F-43m BP with [Cd_B] = 1.3×10²¹ cm⁻³ (3.12% of B sites), periodic array of neutral dopants, at the undoped r2SCAN lattice, no spin-orbit coupling
functional: TASK on r2SCAN geometries
remark: not checked against measurements; its carriers are neither clearly free nor bound; the valence band edge is ill-defined
calculated centre of gravity of the impurity band in the band gap above the top of the valence band: 0.15 eV
calculated onset of the in-gap impurity band (VBM set to zero): -0.07 eV
calculated in-gap impurity band maximum above the valence band edge: 0.48 eV
in-gap impurity band filling: 61 %
projection of the in-gap impurity band onto the Cd atom: 12 %
fraction of the in-gap impurity band localized on the nearest neighbors of Cd: 27 %

MgZnO2 (Pmc21) with Zr on 12.5% of the Zn sites (2.6×10²¹ cm⁻³), ordered alloy, periodic array of neutral dopants, at the undoped r2SCAN lattice, no spin-orbit coupling
functional: LAK on r2SCAN geometries
remark: not checked against measurements; the host is distorted throughout the cell; the valence band edge is ill-defined
calculated centre of gravity of the impurity band in the band gap above the top of the valence band: 1.89 eV
calculated onset of the in-gap impurity band (VBM set to zero): 1.38 eV
calculated in-gap impurity band maximum above the valence band edge: 2.09 eV
in-gap impurity band filling: 100 %
projection of the in-gap impurity band onto the Zr atom: 2 %
fraction of the in-gap impurity band localized on the nearest neighbors of Zr: 2 %

Zn2SnO4 (P4122) with Sb on 6.25% of the Zn sites (1.5×10²¹ cm⁻³), periodic array of neutral dopants, site beside 4 O, at the undoped r2SCAN lattice, site symmetry 2, no spin-orbit coupling
functional: r2SCAN
remark: not checked against measurements
calculated centre of gravity of the impurity band in the band gap above the top of the valence band: 1.01 eV
calculated onset of the in-gap impurity band (VBM set to zero): 0.62 eV
calculated in-gap impurity band maximum above the valence band edge: 1.10 eV
in-gap impurity band filling: 100 %
projection of the in-gap impurity band onto the Sb atom: 27 %
fraction of the in-gap impurity band localized on the nearest neighbors of Sb: 47 %

Zn2SnO4 (P4122) doped with 3.1×10^21 cm^-3 Sb on Zn sites (12.5% substitution), periodic array of neutral dopants, site beside 4 O, at the undoped r2SCAN lattice, site symmetry 2, no spin-orbit coupling
functional: TASK on r2SCAN geometries
remark: not checked against measurements
calculated centre of gravity of the impurity band in the band gap above the top of the valence band: 1.18 eV
calculated onset of the in-gap impurity band (VBM set to zero): 0.34 eV
calculated in-gap impurity band maximum above the valence band edge: 1.60 eV
in-gap impurity band filling: 100 %
projection of the in-gap impurity band onto the Sb atom: 29 %
fraction of the in-gap impurity band localized on the nearest neighbors of Sb: 50 %

In2O3:Bi (Ia-3, [Bi] = 9.5×10²⁰ cm⁻³, 3.12% of In sites), periodic array of neutral dopants, site beside 6 O, at the undoped r2SCAN lattice, site symmetry -3, no spin-orbit coupling
functional: TASK on r2SCAN geometries
remark: not checked against measurements; another form is close in energy, and other methods may prefer it
calculated centre of gravity of the impurity band in the band gap above the top of the valence band: 1.09 eV
calculated onset of the in-gap impurity band (VBM set to zero): 0.95 eV
calculated in-gap impurity band maximum above the valence band edge: 1.12 eV
in-gap impurity band filling: 100 %
projection of the in-gap impurity band onto the Bi atom: 25 %
fraction of the in-gap impurity band localized on the nearest neighbors of Bi: 61 %

Ge (Fd-3m) with Ti on 0.781% of the Ge sites (3.4×10²⁰ cm⁻³), periodic array of neutral dopants, at the undoped r2SCAN lattice, no spin-orbit coupling, conduction band edge taken at L
functional: LAK on r2SCAN geometries
remark: not checked against measurements
calculated centre of gravity of the impurity band in the band gap above the top of the valence band: 0.75 eV
calculated onset of the in-gap impurity band (VBM set to zero): 0.68 eV
calculated in-gap impurity band maximum above the valence band edge: 0.78 eV
in-gap impurity band filling: 0.0 %
projection of the in-gap impurity band onto the Ti atom: 75 %
fraction of the in-gap impurity band localized on the nearest neighbors of Ti: 4 %

β-Ga2O3 (C2/m) with Bi on 4.17% of the Ga sites (1.6×10²¹ cm⁻³), periodic array of neutral dopants, site beside 6 O, at the undoped r2SCAN lattice, site symmetry m, no spin-orbit coupling
functional: TASK on r2SCAN geometries
remark: not checked against measurements
calculated centre of gravity of the impurity band in the band gap above the top of the valence band: 1.46 eV
calculated onset of the in-gap impurity band (VBM set to zero): 1.27 eV
calculated in-gap impurity band maximum above the valence band edge: 1.53 eV
in-gap impurity band filling: 100 %
projection of the in-gap impurity band onto the Bi atom: 28 %
fraction of the in-gap impurity band localized on the nearest neighbors of Bi: 61 %

MgZnO2 (Pmc2₁) with 3.12% Sn on the Zn site, 6.6×10²⁰ Sn atoms/cm³, ordered alloy, periodic array of neutral dopants, at the undoped r2SCAN lattice, no spin-orbit coupling
functional: r2SCAN
remark: not checked against measurements
calculated centre of gravity of the impurity band in the band gap above the top of the valence band: 1.87 eV
calculated onset of the in-gap impurity band (VBM set to zero): 1.73 eV
calculated in-gap impurity band maximum above the valence band edge: 1.90 eV
in-gap impurity band filling: 100 %
projection of the in-gap impurity band onto the Sn atom: 27 %
fraction of the in-gap impurity band localized on the nearest neighbors of Sn: 54 %